DFT results

| Formula | Space group | System | Method | Remark | E_f [eV] |
|---|---|---|---|---|---|
| trigonal Mo1 S3 Se1 W1 | P3m1, no. 156 | neutral Mo vacancy, 24-atom cell, chemical potentials of the pure elements | PBE+D3(BJ) | - | 5.83 |
| Cs2HfF6 | P-3 | neutral F vacancy, 27-atom cell, from the pure elements | revPBE | doubtful: it includes the strain energy of another functional's geometry | 6.25 |
| Mo1 S1 Se1 | - | neutral S vacancy in a sheet, 36-atom cell, chemical potentials of the pure elements | MACE-MPA-0 (machine-learned potential) | - | 2.77 |
| Fe3Sn | Fm-3m | neutral Sn vacancy, 32-atom cell, Sn-rich | PET-OMat-S (machine-learned potential) | - | 0.35 |
| trigonal Al2 As3 B1 | P3m1, no. 156 | neutral As on the Al site (site 1 of 2), 24-atom cell, chemical potentials of the pure elements | PBE | doubtful: it includes the strain energy of another functional's geometry | 2.14 |
| monoclinic Mg3 O4 Zn1 | Pm, no. 6 | neutral Zn on the Mg site (site 2 of 3), 32-atom cell, chemical potentials of the pure elements | MACE-MPA-0 (machine-learned potential) | - | 2.38 |
| SrGa2Se4 | Cccm | neutral Ar interstitial, 28-atom cell, from the pure elements | PBEsol | - | 0.66 |
| monoclinic Co2 Li1 O4 | P2/m, no. 10 | neutral Co vacancy (site 1 of 2), 28-atom cell, chemical potentials of the pure elements | PBEsol | doubtful: it includes the strain energy of another functional's geometry | 3.83 |
| monoclinic ZrO2 | P21/c | neutral O vacancy (4-fold site), 24-atom cell, O-rich | PBE | - | 6.00 |
| orthorhombic Ge2 Si2 Ti1 V1 | F222, no. 22 | neutral Ge on the Ti site, 36-atom cell, chemical potentials of the pure elements | r2SCAN+rVV10+SOC | doubtful: it includes the strain energy of another functional's geometry | 5.25 |
| Al6P5N | P31m | neutral H interstitial, 36-atom cell, from the pure elements | PBEsol | doubtful: it includes the strain energy of another functional's geometry | 1.53 |
| NbVN2 | Pmm2 | neutral N interstitial, 32-atom cell, from the pure elements | PBE | doubtful: it includes the strain energy of another functional's geometry | 3.89 |